Task: estimate the RPBE on rescaled rev-vdW-DF2 geometries result for the inward N diffusion step at the RhAl(110) surface terminated by Al and Rh (1.3 N/nm², most stable site at depth ≤ 2.15 Å → most stable site at 2.15–4.3 Å depth) (remark: not checked against measurements; not the effective barrier, as the route passes a lower minimum that would trap the atom).
Answer: energy of the saddle point relative to the starting site, without zero-point energy 1.05 eV

Q: What does HSE06//r²SCAN+rVV10 give for Cl-saturated Ge(111) (one Cl bonded to each top Ge atom) after 6.4 Cl per nm² has been adsorbed (lateral cell area of 1.25 nm²) (remark: a rebuilt layer, which a real surface needn't reach; r2SCAN+rVV10 missed its lab check on level shifts)?
A: The surface-modification-induced change in vacuum level relative to the electrostatic potential at the slab center is -0.05 eV.

Q: What does DD-RSH-CAM give for Ga substituting for Sn in ordered inverse spinel dizinc stannate (P4_122, No. 91) (remark: a further charge may be stable; this method missed its lab check)?
A: The highest stable charge state is 1 e and the lowest stable charge state is -1 e.

Q: What does DFT-r2SCAN give for a Cu–Li defect pair (Cu_Zn–Li_i) in B4 zinc(II) oxide (charge 0, Cs symmetry, atom: the defect's Li, with 4 O, 1 Cu and 3 Zn as neighbours)?
A: The highest local vibrational mode (LVM) frequency with only this atom allowed to move is 587 cm^-1, the Einstein-oscillator wavenumber ν̃_E for one atom vibrating along its second-stiffest axis in an otherwise rigid lattice is 556 cm^-1 and the Einstein wavenumber along the softest principal axis (all other atoms fixed) is 376 cm^-1.

Q: What does r²SCAN+rVV10 give for Ba on Pb's site in galena (PbS) (Fm-3m)?
A: The Bader charge of the Ba atom in charge state 0 is 1.43 e.

Task: estimate the ωB97M-V//ωB97X-D3(BJ) result for the gas-phase abstraction Ru(C6H6)(chd) + Br → Ru(cyclo[CH2CHCHCHCHCH])(C6H6) + HBr (chd: 1,3-cyclohexadiene) (remark: this method missed its lab check on transition metals' reaction enthalpies).
Answer: heat of reaction ΔH at 298 K -5.2 kJ mol⁻¹, Gibbs free energy of reaction at 100 °C and 1 bar -16.5 kJ mol⁻¹, Gibbs free energy of reaction at 200 °C and 1 bar -19.7 kJ mol⁻¹, Gibbs free energy of reaction at 300 °C and 1 bar -23.0 kJ mol⁻¹ and Gibbs free energy of reaction at 400 °C and 1 bar -26.4 kJ mol⁻¹

Task: estimate the r²SCAN on PBEsol geometries result for V randomly substituted for Rh in metallic rhodium (Rh) (Fm-3m, No. 225) (2.9 for every 100 atomic sites of the perfect crystal).
Answer: approximate relative contribution of rhodium to the PDOS at EF 98 % and approximate relative contribution of vanadium to the PDOS at EF 2 %

Task: estimate the HSE06 ΔSCF on r²SCAN geometries result for a Zn atom (neighbours O at 1.93, 1.96, 2.17 and 2.38 Å; H at 1.66 Å; nearest metal In at 2.65 Å; 1.66 Å from the defect) at an O vacancy with one H 3.0 Å away (charge -1; as H on metal; the missing O was bonded to 1 In, 1 Ga and 1 Zn; the metals nearest to the vacant site are Zn at 1.6 Å, In at 2.0 Å, Ga at 2.5 Å, Zn at 3.1 Å and Zn at 3.5 Å) in InGaZnO4 quenched into the amorphous state at 270 K ps⁻¹ (remark: not checked against measurements; a learned potential made the glass; it may ionize in a larger cell; metals trap two of the electrons, and in HSE06 such forms are almost never as stable as charge +1; includes a lasting rearrangement of the glass; without the cell's charged background, about 0.2 eV higher per unit of positive charge).
Answer: ΔBE(Zn 2p) relative to the Zn mean in the defect-free film 0.20 eV

Q: What does rev-vdW-DF2 give for an antiparallel bilayer of MgCl2 on GaS sliding from AbbA BaC to AbbA CbA stacking (sites lettered from the bottom, anions in capitals, strained to a common lattice) (remark: not checked against measurements; this method probably binds layers somewhat too strongly)?
A: The interlayer binding energy (in AbbA CbA stacking) is 13.60 meV/Å², the sliding barrier out of AbbA CbA stacking is 10.71 meV per unit cell, the sliding barrier per area (out of AbbA CbA stacking) is 0.948 meV/Å² and the sliding barrier out of AbbA BaC stacking is 10.16 meV per unit cell.

Task: estimate the DFT-PBEsol result for a supported Nb_6 cluster on bare m-HfO2(-111) (minimum-energy configuration found, non-reacted with the surface) (remark: the same calculation in r2SCAN+rVV10 missed its lab check; the program warned about an electronic state).
Answer: cluster binding energy per atom with respect to atoms in vacuum (> 0 if bound) 5.83 eV

Task: estimate the DFT-r2SCAN result for the Mo interstitial in ferroelectric LN (remark: the guest may have taken a host atom's site).
Answer: d_min(Mo–O), q = +2 2.05 angstrom

Task: estimate the DFT-r2SCAN result for an O–H defect pair (O_As–H_i) in B3 aluminium arsenide (charge +2, Cs symmetry, local vibrational mode: the 6th highest of 7, in a phonon gap).
Answer: kinetic energy distribution (KED) fraction for the O atom in the defect 0.43, modal KE fraction (nearby As, higher value of 2) 0.12, fractional contribution of a nearby arsenic atom to the kinetic energy of the mode (lesser of 2 such contributions) 0.11, proportion of the vibrational mode's kinetic energy carried by an Al neighbour 1.93 Å away from the O of the defect (greater share of 2 such neighbours) 0.08, fractional contribution to the mode's kinetic energy from the smaller contributor of 2 aluminum atoms 1.93 Å from the defect's oxygen 0.07 and angle between ⟨111⟩ and the displacement of the defect O atom 22 degrees

Task: estimate the harmonic transition-state theory on rev-vdW-DF2 result for the reaction Sc(Me-amd)Cp2* → ScCp2* + Me-amd* on Al/Sc-terminated Al3Sc(111) precovered with 2.5 CH3CH(CH2)CH3 per nm² (2.03 nm² cell, Me-amd: N,N'-dimethylacetamidinate) (remark: this method missed its lab check on clean surfaces' barriers; the barrier may be far too high, as the path may not begin at the reactant's lowest pose; may be too fast, as any rise to the separated fragments isn't counted).
Answer: log10(k1/s⁻¹), forward step, T = 200 °C -14.5, log10(k1/s⁻¹), forward step, T = 300 °C -10.2, log10(k1/s⁻¹), forward step, T = 400 °C -7.2 and log10 of the reactive sticking probability at 300 °C, assuming no blocking by the layer -18.1

Task: estimate the r²SCAN+rVV10 result for the etch step (*O)3Si(OH) + HF(g) + HF(g) → (*O)2SiF(OH) + *OH + HF(g) (HF breaking the Si-O back bond, with a second HF as the proton's relay) on α-quartz SiO2(10-10) with 7.6 vicinal silanols per nm² (1.31 nm² cell).
Answer: outward surface dipole change per cell from before to after the step, with any gas-phase product removed 0.08 e Å

Q: What does r²SCAN on HSE06 geometries give for a H–H defect pair (H_i–H_i) in theta-aluminium oxide (charge -1, spin 1/2, about C1 symmetry, nucleus: O with 3 Al at 1.76 to 1.83 Å, 2.53 Å from the atom with the most spin) (remark: this charge is never the stable one)?
A: The ¹⁷O CQ is 3.48 MHz and the Voronoi atomic spin population ρ is 0.039 electrons.

Task: estimate the LC-ωPBE-D3(BJ)/SMD//B3LYP-D4 result for cleavage of SiH2(NH2)-SiH3 at its Si-Si bond by HF in water, as a cluster model for silicon-rich nitride (extra explicit waters: 3, etchant: 1 M, mechanism: associative) (remark: this method missed its lab check).
Answer: G_rel of the reactant complex (RC) at 25 °C, with the infinitely separated reactants set to zero 4.7 kJ mol⁻¹, G_rel of the 1st TS (forming Si–F bond, 25 °C, zero at separated reactants) 16.6 kJ mol⁻¹, G_rel of the 1st intermediate (adduct, T = 25 °C, referenced to separated reactants) -41.5 kJ mol⁻¹, Gibbs energy ΔG of the 2nd intermediate (addition complex) relative to the infinitely separated reactants at 25 °C 11.4 kJ mol⁻¹, Gibbs energy of the third transition state relative to the separated reactants, Si-Si breaks, 25 °C 58.1 kJ mol⁻¹ and relative free energy ΔG of the bond-cleaved intermediate Int3 bearing a new group on the centre at 25 °C (separated reactants taken as zero) 46.1 kJ mol⁻¹

Task: estimate the result of a mean-field microkinetic model on r²SCAN+rVV10//rev-vdW-DF2 (worse than guessing on published processes) for thermal ALD of Ni on an Ni(111) substrate with sequential Ni(EtCp)2 and CH3CH2OH exposures, Ni(EtCp)2 first (doses: 10 Pa for 2 s then 100 Pa for 10 s, with 5 s purges) (remark: this model missed its lab check; the model has no sink for the precursor's carbon, so any that stays limits growth; no growth of Ni, with solid C favoured; that may be false, as this functional puts deposition too far uphill).
Answer: net growth per cycle (GPC) of Ni at 100 °C 0.00 atoms/nm², net growth per cycle (GPC) of Ni at 200 °C 0.00 atoms/nm², net growth per cycle (GPC) of Ni at 300 °C 0.00 atoms/nm² and net growth per cycle (GPC) of Ni at 400 °C 0.00 atoms/nm²

Task: estimate the PBEsol ΔSCF on r²SCAN geometries result for a Ga–Mg defect pair (Ga_Ti–Mg_Ti) in rutile (titania) (charge -3, atom: O with 1 Ti at 1.79 Å, 1 Ga at 1.93 Å and 1 Mg at 2.02 Å, 1.9 Å from the defect) (remark: such values missed their lab check).
Answer: O 1s binding energy shift with respect to the pristine bulk -0.15 eV

Task: estimate the LC-ωPBE-D3(BJ)/SMD//B3LYP-D4 result for H3PO4-mediated hydrolytic scission of the Si–O bond in aqueous SiF3-OHf(OH)3 (a molecular model of hafnium silicate) (extra explicit waters: 3, etchant: 1 M, mechanism: associative) (remark: this method missed its lab check; includes the metal's uptake of water; the metal may hold too few waters; forms with a further bridge, which can be much lower, were left out).
Answer: G_rel of the reactant complex (RC) at 25 °C, with the infinitely separated reactants set to zero -49.1 kJ mol⁻¹, free energy of TS1 with respect to the isolated reactants at 25 °C (Si–O formation with 2 H transfers) -36.7 kJ mol⁻¹, G_rel of the 1st intermediate (adduct, T = 25 °C, referenced to separated reactants) -59.5 kJ mol⁻¹, Gibbs energy ΔG of the 2nd intermediate (addition complex) relative to the infinitely separated reactants at 25 °C -38.7 kJ mol⁻¹, Gibbs energy ΔG of transition state 3 (silicon–oxygen bond formation) at 25 °C with respect to the reactants at infinite separation -23.0 kJ mol⁻¹ and Gibbs energy ΔG at 25 °C of the third intermediate (an adduct) referenced to infinitely separated reactants -46.4 kJ mol⁻¹

Q: What does DFT-HSE06 give for the Ar interstitial in C-type scandium(III) oxide (atoms exchanged with reservoirs of the pure elements) (remark: a lower state may be missing; the guest may have taken a host atom's site; not checked against measurements)?
A: The ΔEf(q = +2) with the Fermi energy at the VBM is 3.04 eV.

Task: estimate the ωB97X-D3(BJ) result for the gas-phase oxidative addition Mo(C6H6)(CO)2 + CH4 → MoH(C6H6)(CH3)(CO)2 (remark: the path may end in a higher isomer of the product).
Answer: ΔrS(298 K, 1 bar) -136.9 J/(mol K) and ΣZPE(products) − ΣZPE(reactants) 0.4 kJ mol⁻¹

Task: estimate the DFT-HSE06 result for C on B's site next to C on B's site in BN (F-43m) (charge +1, spin 1/2, about Cs symmetry).
Answer: summed spin population Σρ(B) 0.15 electrons, summed spin population Σρ(C) 0.61 electrons and summed spin population Σρ(N) 0.23 electrons

Q: What does DFT-r2SCAN give for the V_Au–He complex in purple gold (AuAl2) (Fm-3m, No. 225) (helium with 8 Al and 5 Au in its coordination shell) (remark: not checked against measurements; a site further from the vacancy may bind it more)?
A: The binding energy of interstitial helium to the vacancy excluding ZPE (positive for attraction) is -0.08 eV and the ZPE-corrected binding energy of interstitial helium to the vacancy (positive for attraction) is -0.09 eV.

Q: What does r²SCAN + one-dimensional multiphonon theory with HSE06 coupling give for Hg substituting for Ti in antiferrodistortive strontium titanium oxide (total magnetization (μB): 1 for q = +1, 0 for q = 0, metastable minimum for q = +1) (remark: one charge is never the lowest (negative U); depends on the cell's size; may include a distortion of the host itself; other routes probably dominate; such values missed their lab check badly, and real capture can be far faster)?
A: The direct multiphonon-emission cross section for conduction-band electron capture at 300 K, q = +1 is 2.8e-16 cm².